F at the Σ3 (112)[1-10] symmetric tilt grain boundary (coherent twin) in bcc Mo, interstitial, 1.37 solute atoms per nm² | PBEsol + Landauer transport (remark: the same calculation in r2SCAN missed its lab check on pure metals' clean boundaries) | specific resistance added to the clean boundary's 0.121 fΩ m² | specific resistance 0.763 fΩ m² | mean electron reflection probability 48.6 % | Landauer conductance per area 0.6373 ×10¹⁵ S/m²
amorphous InGaZnO4 of low density (5.24 g/cm³), O atom (bonded to 2 In and 1 Ga; 2.85 Å from the defect) at an O vacancy holding one H (charge +1; as H on metal; the missing O was bonded to 2 In and 1 Ga; nearest metals Ga at 1.8 Å, In at 2.3 Å, In at 2.4 Å, Ga at 3.3 Å and In at 3.4 Å) | LAK on r2SCAN geometries (remark: such values missed their lab check; a learned potential made the glass) | quadrupole coupling C_Q of ¹⁷O 4.54 MHz
bare Cu(111) slab, reaction Hf(NEtMe)4 → Hf(NEtMe)3* + NEtMe* (Hf(NEtMe)4 = tetrakis(ethylmethylamido)hafnium) at a full inhibitor layer of 3-hexyne (bound by hexyne → C6H9* + ½ H2; 2.7 per nm²), 1.48 nm² cell | rev-vdW-DF2//r2SCAN+rVV10 (remark: not checked against measurements; an unconfirmed saddle) | transition-state energy (relative to the separated reactants) 2.17 eV | activation barrier (from the adsorbed state) 2.84 eV | shift of the transition-state energy by the inhibitor (inhibited less uninhibited surface, each at its best site) 3.03 eV
ordered Hf0.5Zr0.5O2 in Pc, interstitial copper diffusion, an ordered alloy, path: the lowest for long-range travel along one line, charge +2 | PBEsol (remark: a rival form or path lies close; not checked against measurements) | migration volume (positive if pressure raises the barrier) 2.0 Å³
Y3Rh3Ga8 in Immm, r2SCAN structure, axes a < b < c | HSE06 | mean Fermi velocity 4.61 ×10⁵ m/s
inward diffusion of H at the Al/Sc-terminated Al3Sc(111) surface, the most weakly bound atom of an adsorbed layer of 10.3 H atoms/nm² (9 per cell), with the others left on the surface, from its most stable site on the surface to that up to 2.15 Å deep, no tunneling | r2SCAN+rVV10 + harmonic transition-state theory on rescaled rev-vdW-DF2 geometries and vibrations (remark: not checked against measurements; the saddle leads to a state with another adatom moved) | log10 of the rate constant in s⁻¹ (200 °C) 5.0 | log10 of the rate constant in s⁻¹ (300 °C) 6.4 | log10 of the rate constant in s⁻¹ (400 °C) 7.4
W in Im-3m, interstitial F, under 1 bar each of HF and H2, if no compound forms | RPBE on rescaled r2SCAN geometries (remark: not checked against measurements) | log10 of the solubility in F atoms per host atom (100 °C) -85.0 | log10 of the solubility in F atoms per host atom (400 °C) -49.1 | log10 of the solubility in F atoms per host atom (800 °C) -32.3
aqueous cleavage of the Si-N bond of Si(NH2)2(OH)-NHSiH3 (a cluster model of silicon nitride) by HO2⁻ (keeping its O-O bond), 3 further explicit waters, etchant at 1 mol/L, associative path | r2SCAN-D4/SMD//B3LYP-D4 (remark: this method missed its lab check; in ωB97M-V/SMD it lies below a neighboring minimum, so is no barrier from that side) | Gibbs energy of the second transition state relative to the separated reactants (H transfer, 25 °C) 10.9 kJ/mol
amorphous Ta2O5 with 4.7×10¹⁴ OH/cm², MoCl5 adsorbed on a full inhibitor layer of butanethiol (bound by BuSH + OH* → C4H9S* + H2O; 3.1 per nm²), 1.27 nm² cell, gas at 10 Pa | transition-state theory on rev-vdW-DF2//r2SCAN+rVV10 (remark: not checked against measurements; one patch of a glass that a learned potential made; other bonds change too; the slab has a lower form; with estimated vibrations) | log10 of the equilibrium fractional coverage by the intact molecule, ignoring reactions (400 °C) -4.6
formation of the [SnF(OH)4(H2O)]⁻ anion by H⁺ release from aqueous [SnF(OH)3(H2O)2] | ωB97M-V/SMD//B3LYP-D4 with 12 explicit outer waters plus a DLPNO-CCSD(T) correction found without them (remark: the same calculation in ωB97M-V/SMD missed its lab check; the method's mean absolute error on like measurements is 1.9 log units) | pKa at 25 °C 2.3
initially clean (10-10) surface of GaN after 1.0 N per nm² have each been replaced by 3 Cl, reaction N(surface) + 3/2 Cl2(g) → 3 Cl(surface) + 1/2 N2(g), 0.99 nm² cell | RPBE//r2SCAN+rVV10 (remark: not checked against measurements) | mean reaction energy (from zero up to this coverage) -5.39 eV
gaseous RuCl(CO)4, name: tetracarbonylchlororuthenium | ωB97M-V//ωB97X-D3(BJ) | Ru 4d share of the extra electron's orbital in the relaxed anion 48 % | C 2p share of the extra electron's orbital in the relaxed anion 19 % | O 2p share of the extra electron's orbital in the relaxed anion 13 % | C 2s share of the extra electron's orbital in the relaxed anion 10 % | Cl 3p share of the extra electron's orbital in the relaxed anion 6 % | root-mean-square radius of the extra electron's orbital in the relaxed anion 1.8 Å
formation of Mo(NH2O)(OH)I2 from MoO2I2 and NH3 via gas-phase addition | ωB97M-V on a saddle from the learned potential OrbMol-v2 (remark: not checked against measurements; DFT didn't confirm this saddle) | transition-state electronic energy relative to the separated reactants (singlet path) 348.1 kJ/mol
ScCu2 in I4/mmm, r2SCAN structure | r²SCAN | mean Fermi velocity 6.29 ×10⁵ m/s
RuH(PF3)3(ads) → Ru(PF3)3(ads) + H(ads) on the Ru(0001) surface | optB88-vdW//rev-vdW-DF2 (remark: this method puts whole depositions too far uphill) | reaction energy (each species adsorbed separately) -0.15 eV
monoclinic ZrO2 in P21/c, Si_Zr-C_O complex, charge +2, at a 3-fold site of O, C1 symmetry, atom: the defect's C, with 2 O, 1 Si and 1 Zr as neighbours | r²SCAN | on-site force constant (stiffest axis, with all other atoms held) 36.0 eV/Å² | on-site force constant (middle axis, with all other atoms held) 22.5 eV/Å² | on-site force constant (softest axis, with all other atoms held) 16.1 eV/Å²
a-InGaZnO (In:Ga:Zn = 1:1:2), In atom (bonded to 5 O; to 6 O without the defect; 2.34 Å from the defect) at an O vacancy (charge 0; the missing O was bonded to 2 In and 2 Zn; nearest metals Zn at 1.7 Å, In at 1.7 Å, In at 2.3 Å, Zn at 3.0 Å and Ga at 3.5 Å) | HSE06 on r2SCAN geometries (remark: such values missed their lab check, which had only other elements; a learned potential made the glass; the structure isn't a minimum in HSE06) | quadrupole coupling C_Q of ¹¹⁵In -247 MHz
MnCl2(10-14), reaction Mn(PMe3)2* + 2 Cl* → Mn vacancy + MnCl2(PMe3)2(g) at a top Mn atom (originally bonded to 5 Cl), 1.58 nm² cell | r2SCAN+rVV10 (remark: not checked against measurements; a state may be metastable) | desorption energy of the etch product 2.43 eV
Rh(acac)(CO) adsorbed on Al/Rh-terminated RhAl(110), acac: acetylacetonate | RPBE//rev-vdW-DF2 (remark: the same calculation in rev-vdW-DF2 missed its lab check) | formation energy (against Rh(s), CH4(g), H2O(g) and H2(g)) 7.84 eV
orthorhombic Pca2_1 ZrO2 with La and Si on 6.25% and 3.12% of the cation sites and compensating V_O on 1.56% of the O sites, stress-free, one quasi-random Zr29La2SiO63 cell, single domain, axis 1 the long one and 3 along the polarization as counted from fluorite | r2SCAN+rVV10 (remark: not checked against measurements) | elastic constant C11 320 GPa | elastic constant C22 353 GPa | elastic constant C33 359 GPa | elastic constant C23 122 GPa | elastic constant C13 112 GPa | elastic constant C12 124 GPa
amorphous In-Zn oxide (In:Zn = 1:5), Zn atom (bonded to 4 O; 3.44 Å from the defect) at interstitial H (charge -1; as H on metal; nearest metals Zn at 1.6 Å, Zn at 1.7 Å, Zn at 2.7 Å, Zn at 2.7 Å and Zn at 2.8 Å) | r²SCAN (remark: such values missed their lab check; a learned potential made the glass; usually not the lowest form at this charge) | quadrupole coupling C_Q of ⁶⁷Zn 26.3 MHz | field-gradient asymmetry η 0.48
aminated m-HfO2(001) (3.8 μ-NH2 nm⁻², 3.8 μ-OH nm⁻²) | PBEsol ΔSCF on r2SCAN+rVV10 geometries (remark: its lab check passed, but had no case like this; the surface is metastable, as it has a lower form) | core-level O 1s binding energy (interior line, about 5 Å deep, from the vacuum level, calibrated to one measured line) 534.81 eV
H-terminated Si(100)-(2×1), one H per dimer atom, after substituting Br for 1.7 H per nm², reaction H(surface) + 1/2 Br2(g) → Br(surface) + 1/2 H2(g), 1.18 nm² cell | HSE06//r2SCAN+rVV10 (remark: r2SCAN+rVV10 missed its lab check on metals) | mean reaction energy (from zero up to this coverage) -1.26 eV
α-quartz SiO2(0001) with 9.7 F per nm², etch step (*O)SiF3 + HF(g) + HF(g) → *OH + HF(g) + SiF4(g) (HF breaking the last Si-O back bond, with a second HF as the proton's relay; once the site has reacted with 1 HF), 1.44 nm² cell | rev-vdW-DF2//r2SCAN+rVV10 (remark: r2SCAN+rVV10 missed its lab check on barriers; a higher saddle may lie on the way; the saddle covers only a later part of the step) | transition-state energy (relative to the separated reactants) 0.84 eV